When MoS₂ (space group P6₃/mmc) (2H polytype, in tension along [0001], other stresses relaxed) is calculated with r²SCAN+rVV10, the distance between the Mo-S neighbours that the load stretches most (at 0% tensile strain) is 2.404 Å, the distance between the Mo-S neighbours that the load stretches most (at 1% tensile strain) is 2.404 Å, the distance between the Mo-S neighbours that the load stretches most (at 2.5% tensile strain) is 2.404 Å, the distance between the Mo-S neighbours that the load stretches most (at 5% tensile strain) is 2.405 Å, the distance between the Mo-S neighbours that the load stretches most (at 7.5% tensile strain) is 2.405 Å and the distance between the Mo-S neighbours that the load stretches most (at 8.8% tensile strain) is 2.405 Å.